First-principles data

Calculations on an In–F defect pair (In_Sn–F_O) in rutile O2Sn (space group P4_2/mnm) (charge +1, spin 1/2, about Cs symmetry, nucleus: O with 2 Sn at 2.17 to 2.18 Å and 1 In at 2.29 Å, with the most spin) with DD-PBE0 on HSE06 geometries yield a ¹⁷O isotropic hyperfine coupling constant of -51.8 MHz, a uniaxial hyperfine constant b of the oxygen-17 nucleus (A∥ = a + 2b) of -131 MHz, a ¹⁷O NQCC of -13.5 MHz and a N↑ − N↓ in the atom's Voronoi cell of 0.898 electrons.
Calculations on the band of the symmetric N-C stretch of CH3 bonded to N (mixed with the motion of the slab's own bonds; 4 modes per cell) at the reacting site after the step C-H* + Hf(NMe2)4 → C-Hf(NMe2)3* + HNMe2 on diamond(111) with one C–H bond at each surface C atom (cell covering 0.9 square nanometres) with rev-vdW-DF2 (remark: the product may have lower forms; less sure, as it couples to atoms that were held) yield an intensity-weighted mean harmonic frequency of 945 cm^-1.
With r2SCAN, we obtain for an O atom (bonded to 1 Ga and 2 Zn at 1.85 to 1.93 Å) in Ga-Zn-O in the amorphous phase (Ga:Zn at. ratio 1:2) (pristine, quenched model 7) (remark: such values missed their lab check; a learned potential made the glass) a NQCC C_Q for ¹⁷O of 4.81 MHz and an asymmetry parameter η of the electric field gradient tensor of 0.54.
Calculations on the sublimation reaction 2 HgI2(s) → Hg2I4(g) (layered crystal, P42/nmc, 2 formula units in the primitive cell) with r2SCAN-D4//rev-vdW-DF2 (remark: the same calculation in rev-vdW-DF2 missed its lab check on differences between like compounds; the volume may be wrong, to judge by measurements) yield an electronic sublimation energy (no vibrational corrections) of 130.9 kJ mol⁻¹ and a molar sublimation enthalpy Δ_subH_m(298 K) of 125.9 kJ mol⁻¹.
With CCSD(T)//ωB97X-D3(BJ), we obtain for the gas-phase dissociative ionization e⁻ + Mo(MeCp)(NO) → Mo(MeCp) + NO⁺ + 2 e⁻ (remark: not checked against measurements; some of this molecule's thresholds have a large triples correction; a ground state's spin is unsure; spin-contaminated) a thermochemical threshold Eth(0 K) of 12.86 eV.
With CCSD(T)//ωB97X-D3(BJ), we obtain for the gas-phase DEA reaction LaCl3(CO) + e⁻ → LaCl2(CO) + Cl⁻ (remark: not checked against measurements) a thermochemical threshold Eth(0 K) of 1.50 eV.
Calculations on an In atom (bonded to 6 O; 3.66 Å from the defect) at interstitial H (charge -1; as H on metal; nearest metals Zn at 1.6 Å, Zn at 2.2 Å, Zn at 2.7 Å, In at 2.8 Å and Zn at 3.0 Å) in In-Zn-O in the amorphous phase (In:Zn at. ratio 2:1) with LAK on r2SCAN geometries (remark: such values missed their lab check, which had only other elements; a learned potential made the glass; usually not the lowest form at this charge; includes a lasting rearrangement of the glass) yield a ¹¹⁵In nuclear quadrupole coupling constant (C_Q) of 162 MHz.
Calculations on SiHCl adsorbed on Si/Ti-terminated C54-TiSi2(131) (axes a < b < c) with r2SCAN+rVV10//rev-vdW-DF2 (remark: the same calculation in rev-vdW-DF2 missed its lab check) yield a ΔEf (vs. SiH4(g), HCl(g), H2(g)) of -2.53 eV.
Calculations on a Cu–La defect pair (Cu_i–La_Hf) in monoclinic HfO2 (total magnetic moment 1 μB for q = -1 and 0 μB for q = -2) with DD-r2SCAN (remark: one charge is never the lowest (negative U); such values missed their lab check) yield a lattice relaxation energy in charge state -1, starting from the relaxed structure of charge state -2 of 1.04 eV, a Huang–Rhys factor on the q = -1 potential energy surface, starting from the q = -2 structure of 29, an energy of the effective phonon mode at charge -1, 1D configuration coordinate for the -1/-2 transition of 30 meV, a lattice relaxation energy in charge state -2, starting from the relaxed structure of charge state -1 of 1.00 eV, a Huang–Rhys factor on the q = -2 potential energy surface, starting from the q = -1 structure of 26 and an energy of the effective phonon mode at charge -2, 1D configuration coordinate for the -1/-2 transition of 31 meV.
With r2SCAN+rVV10, we obtain for the reaction Ge-Se + NH3 → Ge-NH2 + H-Se of one molecule with one Ge-Se bond in a-GeSe2 (at the TS for cleavage of one typical Ge–Se bond (length 2.4 Å, Ge–Se–Ge angle 101°, Ge center bound to 4 Se, departing Se to 2 Ge)) (remark: a learned potential made the glass; the highest of 2 saddles; a higher saddle may lie on the way) an atoms-in-molecules (AIM) charge on the Ge undergoing attack of 1.27 e, a Bader charge of the leaving selenium of -0.19 e, an AIM charge on the nitrogen atom from the reactant molecule of -1.32 e and a QTAIM charge of the transferred H atom of -0.02 e.
With RPBE on rescaled PBEsol geometries, we obtain for the (430) surface plane of Rh (space group Fm-3m) (miscut from (110), without reconstruction) (remark: not checked against measurements) an E_vac − EF of 4.39 eV. When Rh (Fm-3m) is measured, the work function is 4.65 eV (mean of literature values, surface cleanliness less certain).
With RPBE//rev-vdW-DF2, we obtain for the reaction Ru(acac)2(CO)2* → Ru(acac)2(CO)* + CO* on Al-terminated RuAl(100) precovered with 1.9 acac per nm² (1.61 nm² cell, acac: acetylacetonate) (remark: any barrier to entering the layer is left out) a transition-state energy relative to the gas-phase reactant of 1.11 eV.
Calculations on the recoil ejection of Si from the surface of Si(100)-(2×1) with 0.5 ML OH and 0.5 ML H, one of each on every dimer, OH on the same side of every dimer in the row (surface-normal outward recoil, Si with 4 Si-Si bonds to the surface, 3.26 Å below the topmost atom, lateral cell 1.18 nm², 0 K) with RPBE on r2SCAN geometries (remark: the same calculation in r2SCAN missed its lab check on differences between elements' cohesive energies) yield a frozen-geometry removal energy E_rem of neutral Si of 8.24 eV.
Calculations on the reaction 1/2 F2(g) → F(surface) on clean W(100) surface after uptake of 1.3 F atoms/nm² (simulation cell with a 0.80 nm² cross-section parallel to the surface) with r2SCAN+rVV10 (remark: this method missed its lab check; r2SCAN+rVV10's magnetism here may be an artefact) yield an integral reaction energy at this coverage, averaged from zero coverage of -4.71 eV.
With optB88-vdW//rev-vdW-DF2, we obtain for the reaction Al(CH3)3* → Al(CH3)2* + CH3* on Al/Ir-terminated IrAl(110) precovered with 9.8 F per nm² (1.02 nm² cell) (remark: the same calculation in rev-vdW-DF2 missed its lab check on clean surfaces' barriers; the surface itself rearranges; an adsorbed state may be short-lived; the layer rearranges into a higher form than its reference, and a lower one may exist; the layer has a lower arrangement that the search missed; the search may have missed a lower arrangement of the layer; may include a further rebuilding of the surface; an earlier saddle may be higher) an Ea,rev (from separately adsorbed products) of 0.99 eV.
With PBEsol, we obtain for tetragonal HfO2:Mg,Mo (P42/nmc, 3.12% Mg and 3.12% Mo relative to all cations) (stress-free, Hf30MgMoO64 SQS supercell, one configuration) (remark: not checked against measurements; the tetragonal cell is distorted, and is tetragonal only on average; the cell is held, and may deform if free) a mean electronic dielectric constant of 5.20.
Calculations on a W–Al defect pair (W_Hf–Al_Hf) in HfO4Zr (space group Pc) (polar orthorhombic phase, Hf and Zr in alternate (001) planes, charge -2, spin 3/2, about C1 symmetry, nucleus: Al with 6 O at 1.87 to 2.12 Å, part of the defect, 3.71 Å from the atom with the most spin) with DD-PBE0 on HSE06 geometries (remark: the isotropic part lacks core polarization) yield an a_iso(²⁷Al) of 1.70 MHz and a ²⁷Al anisotropic hyperfine constant b (A∥ = a + 2b) of 0.45 MHz.
With HSE06, we obtain for a Zr–Zn defect pair (Zr_Ga–Zn_Ga) in beta-Ga2O3 (space group C2/m) (charge +1, spin 1/2, on the Ga site with 4 O at a mean 1.84 Å and the Ga site with 6 O at a mean 2.00 Å, about C1 symmetry, nucleus: O with 3 Ga at 1.87 to 2.03 Å, 2.38 Å from the atom with the most spin) an integrated p spin density inside the atomic PAW sphere of 0.223 electrons.
With rev-vdW-DF2, we obtain for CH3N(CH3)CH2CH* dissociation to CH3N(CH3)CHCH* + H* on the CoSi2(110) surface exposing both Co and Si (remark: this method missed its lab check) an activation energy (Ea) relative to the adsorbed reactant state of 0.75 eV.
Calculations on Ge on Al's site next to Zr on Al's site in wurtzite AlN (space group P63mc) (charge -1, spin 1/2, about Cs symmetry, nucleus: Ge with 3 N at 1.98 to 2.00 Å and 1 Zr at 2.60 Å, part of the defect, 2.6 Å from the atom with the most spin) with HSE06 (remark: the isotropic part lacks core polarization) yield an a_iso(⁷³Ge) of 68.2 MHz and a ⁷³Ge anisotropic hf coupling A_aniso (A∥ = A_iso + 2A_aniso) of -3.94 MHz.
Calculations on a V_N–2F complex near the Al2SiO5/GaN(0001) interface (Ga-face GaN(0001)/Al2SiO5, interface no. 1, 1.5 Å on the GaN side) with HSE06 (remark: one site in one model; not checked against measurements) yield a binding energy (positive if bound) relative to 2 separate atoms of interstitial F 5.1 Å into the GaN (Fermi level at the CBM of GaN) of 4.44 eV.
Calculations on an O vacancy with added H near the interface of amorphous Al2O3 on amorphous SiO2 (1.2 Å into the amorphous Al2O3 from interface 2) with HSE06 (remark: one site in one model; the passivant doesn't stay bonded at the defect) yield a net spin polarization N↑ − N↓ in charge state +3 of 0.00 Bohr magnetons, a H–O bond length, the shortest bond of the H atom, in charge state +3 of 0.978 Å and a partial charge of the hydrogen atom from intrinsic atomic orbitals, charge state +3 of 0.40 e.
Calculations on the reaction Si-O + NH3 → Si-NH2 + H-O of one molecule with one Si-O bond in a-TiSi2O6 (one site chosen for a low-lying TS, bond length 1.64 Å, attacked Si neighbors: 4 O, leaving O neighbors: 1 Si + 1 Ti, Si–O–Ti angle: 140°) with transition-state theory on r2SCAN+rVV10 (remark: not checked against measurements; a learned potential made the glass; other bonds change too; may be several orders of magnitude too high; the search is unsure in glasses with a metal; includes the molecule's move from another atom, where it may react more easily; rough, as the saddle's unstable mode wasn't resolved; no tunnelling or back reaction) yield a decadic logarithm of the rate coefficient in s⁻¹ for a molecule in the site neighbouring the bond at 25 °C of -5.5.
Calculations on a S–Mn defect pair (S_N–Mn_Ga) in wurtzite GaN (charge +1, Cs symmetry, local vibrational mode: the highest of 3, in a phonon gap) with HSE06 at r2SCAN's lattice (remark: its lab check passed, but had no case like this) yield a harmonic vibrational frequency of 405 cm^-1.
With rev-vdW-DF2, we obtain for the sublimation 1/2 In2(dmae)2(Me)4(s) → InC6H16NO(g) (molecular crystal, space group Pna21) (remark: this method missed its lab check on differences between like compounds) a zero-point energy contribution to the sublimation enthalpy of -3.9 kJ mol⁻¹.
With B3LYP-D4/C-PCM, we obtain for INT2 for Si–O bond cleavage in Si(OSiH3)F2-OSiH3 (SiO2 cluster model) by aqueous HF2⁻ (1 further explicit water, etchant at 1 mol/L, associative path; at this point: adduct) a Si–O_LG distance (LG: leaving group) of 1.755 Å.
Calculations on a surface N atom (bonded to H and Si, and to Si of the adsorbate; donating an H bond to N; level with the adsorbate-free surface's top heavy atom) beside the adsorbed product of the step N-SiH2(NEt2)* + NH2 → N-SiH(NH2)(NEt2)* + H (earlier: SiH2(NEt2)2 binds at N-H and loses NEt2 as HNEt2) on β-Si3N4(0001) slab terminated by 6.0 NH2 and 6.0 NH per square nanometer of surface (adsorbate coverage of 0.67 per nm²) with r2SCAN ΔSCF on r2SCAN+rVV10 geometries (remark: its lab check passed, but had no case like this; the product may have lower forms) yield an EB(N 1s) (adsorbate-free surface E_vac = 0, calibrated to one experimental line) of 401.28 eV, a ΔBE(N 1s) vs. the substrate peak of 0.86 eV, an initial-state contribution to the N 1s core-level shift relative to the substrate peak of 0.40 eV and a ΔBE_final(N 1s) vs. substrate peak of 0.46 eV.
Calculations on a H–Hf defect pair (H_i–Hf_Al) in rhombohedral AlLaO3 (space group R-3c) (charge 0, atom: O with 1 Al at 1.85 Å, 1 Hf at 2.02 Å and 4 La at 2.55 to 3.00 Å, 2.0 Å from the defect) with r2SCAN yield a net Bader charge on O in the ground state of -1.45 e and a Δq_Bader(O) relative to the pristine bulk of 0.10 e.
Calculations on a Mg–C defect pair (Mg_B–C_B) in BN (space group F-43m) (charge -1, spin 1/2, about C1 symmetry, nucleus: Mg with 4 N at 1.82 to 1.84 Å, part of the defect, 2.61 Å from the atom with the most spin) with DD-PBE0 on HSE06 geometries (remark: this charge is never the stable one; the isotropic part lacks core polarization) yield an A_iso(²⁵Mg) of -1.29 MHz and an anisotropic ²⁵Mg hyperfine coupling constant b (A∥ = a + 2b) of -0.32 MHz.
With TASK on r2SCAN+rVV10 geometries, we obtain for a shorted parallel-plate capacitor made of (0001)-oriented WZ Al0.67Sc0.33N and (111)-oriented, titanium-terminated TiN electrodes (8 cation planes thick, ordered alloy with zigzag chains of the rarer cation, rock-salt TiN strained to fit the film, abrupt single-domain model, with Mo in place of the metal of the electrode's first plane at its top interface, at the bottom electrode) (remark: the same calculation in r2SCAN+rVV10 missed its lab check; the electrode is strained by up to 5.6%; an electrode reconstructed; includes any change in the interface's bonding) a Φn(P away from electrode) − Φn(P toward electrode) of -1.14 eV.
Calculations on Li/Nb co-substituted GaN in the layered hexagonal phase, kept flat, with cation-site fractions of 16.7% and 16.7%, respectively (stress-free, Ga32Li8Nb8N48 SQS supercell, one configuration) with HSE06 on r2SCAN+rVV10 geometries (remark: this method missed its lab check; a structure has almost no gap, so the k-mesh may be too coarse) yield a calculated VBM–CBM gap (counting any defect levels) of 0.45 eV.
With HSE06 on HSE06+D3(BJ) geometries, we obtain for an O atom (bonded to 3 Hf at 2.01 to 2.17 Å; 2.5 Å from the defect's centre; 4.1 Å into the amorphous HfO2 from the interface) at an O vacancy (charge 0; 3.2 Å into the amorphous HfO2 from the interface) in a stack of amorphous HfO2 on monolayer WS2 (remark: one small model of the interface) a ground-state intrinsic atomic orbital (IAO) charge on the oxygen atom of -0.74 e.